First-principles data

r²SCAN predicts that nitrogen on the oxygen site (2-fold site) in Co1 H6 K2 O8 P2 in C2/m, monoclinic (substituted fraction x = 1/16) has a total spin moment per cell of 5 μB and a maximum local spin moment of 2.665 μB.
SevenNet-l3i5 (machine-learned potential) gives Fe2 Mn5 Ni3 in P4/mmm, tetragonal a frequency of the lowest Γ-point optical mode (negative values denote imaginary frequencies) of 80.51 1/cm.